Calculated properties

Crystal & Space group & Case & Functional & Remark & Result \\
\hline
HfPtGa & P6₃/mmc & - & r2SCAN+SOC & - & formation energy per atom -0.9 eV/atom \\
Pt2BrCl5I2 & Cm & - & rVV10 & - & mass density 5.746 g/cm^3; average nearest-neighbor distance ⟨d_NN⟩ 2.466 Å; a-axis length 11.45 Å; b lattice parameter 7.723 Å; c-axis lattice parameter 7.911 Å; interaxial angle β in the conventional cell 131.9 degrees \\
SrCaNCl & P6₃mc & - & LDA & - & average electronic part of the relative permittivity 4.793; zero-frequency electronic refractive index (directional average) 2.189; linear birefringence (e-ray index minus o-ray index) -0.108 \\
LiAlO2 & Pna21 & - & r2SCAN & without LO-TO splitting & ω_max(Γ) 826 1/cm \\
InGaAl4P6 & P3m1 & -2% biaxial strain in the (0001) plane & r2SCAN & - & strain energy per atom 10.47 meV per atom; direction-averaged in-plane stress σ_ip (positive for tension) -4.041 GPa \\
CuHg₂GaTe₃S & Cm & biaxially strained by +1.2% in the (001) plane & PET-OMAD-S+D3(BJ) (machine-learned potential) & - & mean atomic volume 27 Å³/atom \\
Ga₃AlN₃As & Pm & biaxially strained by +1.2% in the (001) plane & mBEEF & - & density of states within about 0.2 eV of the Fermi energy 0.035 states/eV per atom \\
WGe2 & I4/mmm & +1% biaxial strain in the (001) plane & LDA & - & mean atomic volume 15 Å³/atom \\
Li₃Cl₂At & Imm2 & - & PBEsol & without LO-TO splitting & ω_max(Γ) 379 1/cm \\
AgTeF₆ & Fm-3m & biaxially strained by +0.8% in the (111) plane & HSE06 & without LO-TO splitting & ω_max(Γ) 495 1/cm \\
Pb₂SnS₂Te & P-3m1 & - & rSCAN & doubtful: it includes the strain energy of another functional's geometry & formation energy per atom -0.5 eV/atom \\
GaBAsSb & P3m1 & - & HISS & doubtful & density of states within about 0.4 eV of the Fermi energy 0.056 states/eV per atom \\
MgSc3Co2 & P4/mmm & - & HSE06 & - & formation energy per atom -0.4 eV/atom \\
Zr₄AsN₂S & P-6m2 & - & PBEsol & - & mean atomic volume 15 Å³/atom \\
Ga₂Te₂S₃ & C2/m & - & r2SCAN+D3(BJ) & - & formation energy per atom -0.4 eV/atom \\
Nb₈TeSe₃ & I4mm & - & r2SCAN+D3(BJ) & - & formation energy per atom -0.6 eV/atom \\
YZrInGa & P4mm & - & r2SCAN & - & (ρλ)_c 22.66 10⁻¹⁶ Ω m² \\
Cd₅Sn₃Se₈ & R-3m & biaxially strained by -3% in the (0001) plane & r2SCAN+SOC & - & density of states within about 0.4 eV of the Fermi energy 0.137 states/eV per atom \\
RbBrF₂ & P6₃/mmc & under +1.5% shear between [0001] and [1-100] & r2SCAN & - & average nearest-neighbor distance ⟨d_NN⟩ 2.189 Å; shortest Br–neighbor distance in the first coordination shell 1.977 Å; maximum distance from Br to its first-shell neighbors 1.977 Å \\
LiMgCuSn & F-43m & - & r2SCAN & - & mean atomic volume 16 Å³/atom \\
Ba₂LiCu & P4/mmm & - & r2SCAN+D3(BJ) & - & mean atomic volume 35 Å³/atom \\
Y₁₀PN & P2/m & biaxially strained by +2% in the (001) plane & PBEsol & - & density of states within about 0.4 eV of the Fermi energy 1.271 states/eV per atom; strain energy per atom 7.995 meV per atom; direction-averaged in-plane stress σ_ip (positive for tension) 2.199 GPa \\
LuInV₂O₈ & I-4m2 & - & AM05 & - & direction-averaged hole mass m_h (harmonic mean) 4.924 m_e \\
BaAl₂SiSe₆ & P1 & biaxially strained by +2.4% in the (010) plane, cell otherwise fixed & PBEsol & without LO-TO splitting & ω_max(Γ) 426 1/cm \\